| Crystal | Symmetry | Theory | Volume [Å³/atom] |
|---|---|---|---|
| tetragonal barium aluminum gallium silicide (BaAl2GaSi) | I4mm, no. 107 | r2SCAN meta-GGA | 21.9 |